Simulation summary

At the r2SCAN on HSE06 geometries level, Al_{La}–Y_{La} in hexagonal lanthanum oxide (charge +1, spin 1/2, about C1 symmetry, nucleus: Y with 7 O at 2.25 to 2.61 Å, part of the defect, 2.47 Å from the atom with the most spin) (remark: a lower, rearranged state exists; the isotropic part lacks core polarization) shows an isotropic ⁸⁹Y hyperfine coupling a of 6.58 MHz and an axial ⁸⁹Y hyperfine coupling b (A∥ = a + 2b) of 0.20 MHz.
At the DD-PBE0 on HSE06 geometries level, Al_{Hf}–Y_{Hf} in o-hafnium oxide (space group Pca21, No. 29) (charge -1, spin 1/2, about C1 symmetry, nucleus: Y with 7 O at 2.13 to 2.56 Å, part of the defect, 2.56 Å from the atom with the most spin) (remark: this charge is never the stable one; the electron may be partly the host's own; the isotropic part lacks core polarization) shows an isotropic ⁸⁹Y hyperfine coupling a of -0.35 MHz and an axial ⁸⁹Y hyperfine coupling b (A∥ = a + 2b) of -1.07 MHz.